Cu1 Pd1 S2 [P42/mmc], (101)-oriented surface by r²SCAN → work function 5.84 eV
C1 O1 Ti2 [I41/amd], (101)-oriented surface by r²SCAN → work function 2.07 eV
Ir1 Si1 Y1 [Pnma], (101)-oriented surface by r²SCAN+rVV10 → work function 2.98 eV
Cr1 O2 Sn1 [R-3m], (01-12)-oriented surface by r²SCAN → work function 3.81 eV
Si2 Ti2 W1 [P4/mbm], (111)-oriented surface by r²SCAN → work function 4.42 eV
Ti5Al2Sn [Fmmm], (131) surface by r²SCAN → work function 3.57 eV
Si3 Ti2 Zr3 [P63/mcm], (10-12)-oriented surface by PBEsol → work function 3.96 eV
Bi1 Sc3 Te2 [Cmcm], (010)-oriented surface by r²SCAN+rVV10 → work function 4.05 eV
O1 Ti2 Zr1 [Cmmm], (021)-oriented surface by r²SCAN → work function 3.71 eV
Rh1 Si1 Ta1 [Pnma], (001)-oriented surface by r²SCAN → work function 4.35 eV
N2 Y3 [R-3m], (0001)-oriented surface by r²SCAN+rVV10 → work function 3.62 eV
Be2 Cu1 Rh1 [P4/mmm], (111)-oriented surface by r²SCAN → work function 5.01 eV
CsCl-type MgAu, (110)-oriented surface by r²SCAN → work function 4.10 eV
F5 Sr2 [Ibam], (110)-oriented surface by r²SCAN → work function 7.03 eV
Hg8Bi [P-1], (11-2) surface by r²SCAN → work function 4.20 eV
La4 O1 Zn2 [I4/mmm], (103)-oriented surface by r²SCAN+rVV10 → work function 2.56 eV
Au3 Ga3 Li1 [R-3], (21-31)-oriented surface by r²SCAN → work function 3.93 eV
In5 Pd7 [C2/m], (101)-oriented surface by r²SCAN → work function 4.37 eV
ordered Ta0.5Nb0.5 [Cmmm], (113)-oriented surface by r²SCAN → work function 3.87 eV
Sc5NbN6 [C2/m], (131) surface by r²SCAN → work function 2.28 eV
Ba3 Mg1 Tl1 [Pmc21], (100)-oriented surface by r²SCAN+rVV10 → work function 2.27 eV
VFeAs2 [Pbcn], (102) surface by r²SCAN → work function 4.38 eV
C2 Si1 V5 [Immm], (121)-oriented surface by r²SCAN → work function 4.13 eV
Mg5 Zn6 [Cmmm], (081)-oriented surface by r²SCAN → work function 3.82 eV
C4 Hf5 N1 [Immm], (010)-oriented surface by r²SCAN → work function 3.41 eV
Cr3Si-type Nb3Rh, (110)-oriented surface by r²SCAN+rVV10 → work function 4.03 eV
As1 Te1 Ti1 [Immm], (011)-oriented surface by r²SCAN+rVV10 → work function 4.99 eV
As1 O1 Zr3 [Cmcm], (132)-oriented surface by r²SCAN → work function 3.32 eV
Ir1 Si1 V6 [Pm-3], (211)-oriented surface by r²SCAN → work function 4.26 eV
CsCl-type CaHg [Pm-3m], (221)-oriented surface by r²SCAN+rVV10 → work function 3.05 eV
TiV2Mo [Immm], (013) surface by r²SCAN+rVV10 → work function 3.90 eV
Al1 Cu1 Er2 [P4/mmm], (102)-oriented surface by r²SCAN+rVV10 → work function 3.59 eV